Task: estimate the r2SCAN with hybrid band edges result for 4H-SiC with an amorphous Al0.7Si0.3O1.65 overlayer (remark: a learned potential made the glass; this method failed a lab check: barrier for electrons).
Answer: conduction band offset (barrier for electrons) 1.546 eV